DFT results

monoclinic B₂Mg₃O₈Pd (space group C2/m), at 300 K by r²SCAN => intragrain lattice thermal conductivity along a for a grain size of 100 nm 6.1 W/m-K, lattice thermal conductivity along the b axis within a single 100 nm grain 26 W/m-K, κL along c in a single 100 nm grain 14 W/m-K
tetragonal Be₅Se₂Te₃ (space group I-4m2), conduction electrons by r2SCAN + spin-orbit coupling => maximum S²σ/τ at 300 K for abs(S) ≥ 100 μV/K 6.0 ×10¹⁰ W/(m K² s)
orthorhombic K₂Pd₃S₄ (space group Fddd) by r²SCAN => peak center of the strongest Raman line 359 1/cm, integrated intensity of the strongest Raman line as a percentage of the total 48, absolute Raman scattering efficiency of the strongest line 2400 ×10⁻⁹ per cm per sr, total Raman efficiency S_tot 4900 ×10⁻⁹ per cm per sr, mean optical dielectric constant 6.28
tetragonal Hf₃O₈Zr (space group I-42m) by r²SCAN => wavenumber shift per unit pressure of the highest-lying mode 1.9 cm-1/GPa, Grüneisen parameter of the highest-frequency mode 0.51, bulk modulus 191 GPa